Computed values

Compound  Space group  Case  Functional  Resistivity from phonons at 300 K (in the basal plane) [μΩ cm]  Resistivity from phonons at 300 K (along c) [μΩ cm]  Electron-phonon coupling constant λ  Electrons' mean free path at 300 K [nm]
Sc-Cu-Ga compound Sc2CuGa3  P3m1  same cell size and shape as Sc2AuGa3  r²SCAN  19.54  60.75  0.112  18.25